Computed values

At the r2SCAN level, Sc2ZrZn in P4/mmm, No. 123 shows a cell length a of 3.239 Å, a lattice constant c of 8.082 Å, a density of 4.828 g cm⁻³ and a mean NN distance of 2.981 Å.